Computed values

Compound  Space group  Case  Method  Average DOS within approximately ±0.2 eV of the Fermi level [states/eV per atom]  Fermi velocity averaged over the Fermi surface [10⁵ m/s]  Spin polarization near the Fermi level [%]  Largest local spin magnetic moment μ_spin [Bohr magnetons]
RhCo  No. 187  (0001) in-plane biaxial strain of +1%  DFT-LDA  1.142  3.473  -9.15  1.863